Q: What does HSE06 give for a thin film exposing the (11-20) face of C<sub>2</sub>PSnTa<sub>4</sub> (film thickness ~8 Å, plane indexed on the ordered lattice, Si replacing the outermost Sn atoms)?
A: The density of states within about 0.2 eV of the Fermi level is 0.395 states/eV per atom.

Q: What does MACE-MPA-0 (machine-learned potential) give for hexagonal AlCu<sub>3</sub>Ti<sub>2</sub> (P6<sub>3</sub>/mmc)?
A: The bulk modulus is 132 GPa.

Q: What does r2SCAN give for aluminum replacing rhodium (AlRh) in tetragonal MnRh<sub>2</sub>S<sub>4</sub> (I4<sub>1</sub>/amd) (site fraction 1/8)?
A: The substitution energy is -1.85 eV.

Q: What does WC give for a neutral magnesium self-interstitial (Mg<sub>i</sub>) in trigonal CuMg<sub>3</sub>PtY<sub>3</sub>Zn (P3) (27-atom host supercell, chemical potentials taken from the elemental phases) (remark: doubtful: it includes the strain energy of another functional's geometry)?
A: The defect formation energy is 1.84 eV.

Q: What does HISS give for the (100) surface plane of tetragonal Au<sub>2</sub>Ga<sub>2</sub>Y (P4/nmm) (8.5 Å slab)?
A: The calculated band gap is 0.00 eV.

Measurements on undoped BaTiO3 (P4mm) find a band gap of 3.23 eV.
Q: What does DD-RSH-CAM give for gold replacing titanium (AuTi) in orthorhombic BTO (Amm2) (site fraction 1/6) (remark: doubtful)?
A: The calculated widest gap near the Fermi level is 2.496 eV.

Q: What does r2SCAN give for the (010) surface plane of orthorhombic Ba<sub>2</sub>Cu<sub>3</sub>O<sub>5</sub> (Immm) (5.9 Å slab)?
A: The density of states within about 0.2 eV of the Fermi level is 0.519 states/eV per atom.

Q: What does r2SCAN give for the (100) surface plane of monoclinic CsRbS<sub>4</sub>Sb<sub>2</sub> (C2) (19.7 Å slab)?
A: The surface energy is 0.21 J/m2.